borophosphosilicate glass (Si₂₈B₆P₄O₇₅, B:P:Si = 3:2:14), reaction B-O + CH3OH → B-OCH3 + H-O of one molecule with one B-O bond, one site chosen for a low-lying TS, bond length 1.38 Å, attacked B neighbors: 3 O, leaving O neighbors: 1 B + 1 Si, B–O–Si angle: 127° by r2SCAN+rVV10 (remark: this method missed its lab check on reaction energies; the glass is a bond-switching model) → reaction energy (from the free gas and the empty glass, negative if favourable) -0.69 eV
bare α-quartz SiO₂(0001) reconstructed with surface Si-O-Si bridges, band of the symmetric Si-C stretch of CH3 bonded to Si (mixed with the motion of the slab's own bonds; one mode per cell) at the reacting site after the step SiMe3(NMe2) → SiMe3* + NMe2*, simulation cell of 1.4 nm² by r2SCAN+rVV10 (remark: such values missed their lab check in r2SCAN+rVV10; the product may have lower forms; less sure, as it couples to atoms that were held) → harmonic wavenumber 606 cm-1, harmonic wavenumber with D in place of H 550 cm-1
2H-WSe₂, N_Se, 2H polytype, at the measured lattice, charge 0, C3v symmetry, local vibrational mode: the 2nd highest of 3, 2-fold degenerate by r2SCAN → share of the mode's kinetic energy (on the defect's N) 0.97
amorphous In-Ga-O with In:Ga = 2:1, O atom (bonded to 1 In and 2 Ga; 3.91 Å from the defect) at interstitial H (charge -1; as H on metal; nearest metals Ga at 1.6 Å, In at 2.1 Å, In at 2.6 Å, In at 3.2 Å and In at 3.5 Å) by r2SCAN (remark: not checked against measurements; a learned potential made the glass; usually not the lowest form at this charge; without the cell's charged background, about 0.2 eV higher per unit of positive charge; with the core hole its sign may differ) → initial-state O 1s binding-energy shift (relative to its element's mean in the defect-free film) -0.51 eV, initial-state O 1s binding-energy shift (relative to the same atom without the defect) -0.41 eV
clean Al(111), ordered monolayer of the phosphonic acid C12H24F3O3P (R-PO(OH)2 → RPO3H* + ½ H2, R = 12,12,12-trifluorododecyl), molecular coverage 4.15 nm⁻², 2 per periodic cell by rev-vdW-DF2 (remark: not checked against measurements) → work function of the uncoated surface 4.23 eV
the reaction CH3CH2I* → CH2CH2I* + H* on Ru(0001) precovered with 1.9 (MeCp) per nm², 1.59 nm² cell by optB88-vdW//rev-vdW-DF2 (remark: not checked against measurements; an adsorbed state may be short-lived) → reaction energy (each species adsorbed separately) 0.12 eV
wurtzite GaN, Taᵢ, +3 charge state, 1 × 10²⁰ defects per cm³, excluding scattering by free carriers, isotropic average by HSE06 (partly with r2SCAN force constants) + T-matrix and Boltzmann transport (remark: the same calculation in r2SCAN missed its lab check on dopants that give free carriers; the defect's scattering is probably a little low; rough, as a distortion around the defect is nearly unstable) → lattice thermal conductivity at 300 K (free paths limited by boundaries to 20 nm) 12.3 W/(m K), lattice thermal conductivity at 300 K (free paths limited by boundaries to 100 nm) 21.0 W/(m K), lattice thermal conductivity at 300 K (free paths limited by boundaries to 1000 nm) 30.1 W/(m K)
single Ag adatom at an A step (with a square microfacet) of Cu(111) by r2SCAN+rVV10 (remark: this method missed its lab check on metal adatoms) → adsorption energy at the step's foot, from the free atom (negative if bound) -3.227 eV
wz-AlN:Zn,Hf with 8.33% Zn and 8.33% Hf as percentages of all cation sites, (0001)-oriented film at +3% epitaxial strain, biaxial, one Al₄₀Zn₄Hf₄N₄₈ special quasirandom structure, uniform switching through the hexagonal layered (h-BN-type) phase by r2SCAN+rVV10 (remark: this method missed its lab check; real films switch at far lower fields) → intrinsic coercive field from the path's steepest slope (forward) 18.4 MV/cm, intrinsic coercive field from the path's steepest slope (backward) 18.8 MV/cm
aqueous conversion of [TiO(C2H6O2)(H2O)3]²⁺ (octahedral, singlet, ligand bound by 2 alcohol OH, protonated at coordinated alcohol O ×2) to [Ti(C2H5O2)(OH)(H2O)4]²⁺ (octahedral, singlet, ligand bound by 1 alcohol O, protonated at alcohol O), balanced by liquid water; ligand, in any protonation state: ethylene glycol by ωB97M-V/SMD//B3LYP-D4 with 12 explicit outer waters and a learned potential's vibrations (remark: not checked against measurements; unsure by about 10 kJ/mol) → standard Gibbs energy change at 25 °C 10.0 kJ/mol
one C atom on suspended graphene with a hexavacancy whose 6 rim carbons are each passivated by one H, translocation transition state by r2SCAN+rVV10 (remark: changing places with one of the sheet's atoms may be far easier) → net spin moment 0.00 μB
α-Al₂O₃ (R3̄c, No. 167), Zn_Al-La_Al pair, most stable configuration of each charge state by r2SCAN (remark: not checked against measurements) → lowest principal value of the elastic dipole (positive if it expands the crystal) (charge -1, Fermi level at the valence band top) 18.4 eV, middle principal value of the elastic dipole (positive if it expands the crystal) (charge -1, Fermi level at the valence band top) 44.8 eV, highest principal value of the elastic dipole (positive if it expands the crystal) (charge -1, Fermi level at the valence band top) 48.7 eV